DFT results

Q: What does r2SCAN meta-GGA give for orthorhombic Nb5GaC2(012) (space group Immm, no. 71)?
A: The surface energy is 2.4 J/m².

Task: estimate the r2SCAN meta-GGA result for tetragonal La2Ni4ZnSi3(103) (space group P-4m2, no. 115) (no spin).
Answer: surface energy 1.3 J/m²

Q: What does r2SCAN meta-GGA give for hexagonal Rh7B3(21-31) (space group P63mc, no. 186)?
A: The surface energy is 2.2 J/m².

Q: What does r2SCAN meta-GGA give for the (111) surface of NiRh3Zn4 (space group P4/mmm) (no spin)?
A: The surface energy is 2.0 J/m².

Task: estimate the r²SCAN+rVV10 result for monoclinic Cd2Ge2SbP3(40-1) (space group C2, no. 5).
Answer: surface energy 0.8 J/m²

Task: estimate the r2SCAN meta-GGA result for hexagonal Sr3Ga5(10-11) (space group P63/mmc, no. 194).
Answer: surface energy 0.7 J/m²

Q: What does r2SCAN meta-GGA give for orthorhombic Cd2SnAs4(100) (space group Pnma, no. 62)?
A: The surface energy is 0.5 J/m².

Q: What does r2SCAN meta-GGA give for monoclinic Zr9O2N4(310) (space group C2/m, no. 12)?
A: The surface energy is 1.5 J/m².